DFT results

Crystal & Symmetry & System & Method & Remark & Total-energy difference E − E(ordered P63mc) [meV/atom] \\
\hline
trigonal WSeTe & No. 164 & P-3m1-ordered, unlike-pair fraction 10% & GGA-PBE & doubtful: it includes the strain energy of another functional's geometry & 3.985 \\
Zn2SSe & P3m1 & P3m1 order with 12% unlike pairs & GGA-PBE & - & -0.444 \\
trigonal ZrSiC$_{2}$ & No. 156 & P3m1-ordered, unlike-pair fraction 12% & GGA-PBEsol & - & -92.66 \\
trigonal TiSiC$_{2}$ & No. 156 & P3m1-ordered, unlike-pair fraction 12% & MACE-MPA-0 (machine-learned potential) & - & -61.26 \\
trigonal NbSiC$_{2}$ & No. 156 & P3m1-ordered, unlike-pair fraction 38% & SCAN & doubtful: it includes the strain energy of another functional's geometry & -53.06 \\
trigonal TaSiC$_{2}$ & No. 156 & P3m1-ordered, unlike-pair fraction 25% & RPBE & doubtful: it includes the strain energy of another functional's geometry & -87.65 \\